Computed values

When an added F atom (bonded to 2 Al at 1.75 to 1.96 Å with an angle of 100°; 1.8 Å into the amorphous Al2O3 from the interface) at an O vacancy with added 2 F (charge 0; 0.9 Å into the amorphous Al2O3 from the interface) in a stack of non-crystalline Al₂O₃ layer over a non-crystalline InGaZn₄O₇ underlayer is calculated with r2SCAN ΔSCF on HSE06 geometries (remark: atoms' shifts narrowly missed their lab check; one small model of the interface), the core-level F 1s binding energy (on a scale that puts the mean O 1s line of the amorphous Al2O3 at 531 eV, calibrated to one measured line of each element) is 685.92 eV.
When an F atom (bonded to 2 Mo of the surface) of reacted ClF3 (split into Cl (on Mo) and 3 × F (on Mo)) on Mo(110)-(2×1)-O (θ = 1/2, 3-fold hollow sites) (coverage 0.89 per nm²) is calculated with PBEsol ΔSCF on r2SCAN+rVV10 geometries (remark: its lab check passed, but had no case like this; other products may be lower), the F 1s binding energy (referenced to the Fermi level, calibrated to one measured line) is 684.24 eV.
When an F atom (bonded to Ge of the surface; F-surface Ge 1.80 Å) of reacted XeF2 (split into Xe (with no bond to the surface) and 2 × F (on Ge)) on Ge(100)-(2×1), with one H on each dimer atom (coverage 0.78 per nm²) is calculated with PBEsol ΔSCF on r2SCAN+rVV10 geometries (remark: its lab check passed, but had no case like this; other products may be lower), the F 1s core ionization energy (relative to the vacuum level of the surface with no adsorbate, calibrated using one experimental peak) is 688.60 eV.
We ran HSE06 ΔSCF on r2SCAN+rVV10 geometries on a surface F atom (bonded to Ga, and to Hf of the adsorbate; 0.3 Å below the adsorbate-free surface's top heavy atom; one of 3 alike) beside reacted HfCl4 (split into Cl3Hf (on F and Ga) and Cl (on Ga)) on fluorinated β-Ga2O3(010), with 2.9 terminal F and 8.7 bridging F per nm² (coverage 0.73 per nm²) (remark: its lab check passed, but had no case like this; the surface is metastable, as it has a lower form; other products may be lower) and found that its F 1s core ionization energy (relative to the vacuum level of the surface with no adsorbate, calibrated using one experimental peak) is 692.39 eV.